Simulation summary

(Zn, Sn)-codoped w-AlN with Zn on 25% and Sn on 25% of cation sites, zero external stress, random alloy modelled by one Al24Zn12Sn12N48 SQS / HSE06 / static permittivity perpendicular to c (at fixed strain) 9.81 / static permittivity along c (at fixed strain) 11.24
wurtzite GaN (space group P63mc), interstitial Ti, in its lowest form at each charge / DD-r2SCAN (remark: not checked against measurements) / relaxation volume (charge +3, Fermi level at the valence band top) 16.1 Å³ / relaxation volume (charge +3, Fermi level at the conduction band bottom) 34.2 Å³ / slope of the formation energy with tensile biaxial strain in the (001) plane (charge +3, Fermi level at the valence band top) -420 meV/% / slope of the formation energy with tensile strain under uniaxial stress along [100] (charge +3, Fermi level at the valence band top) -141 meV/%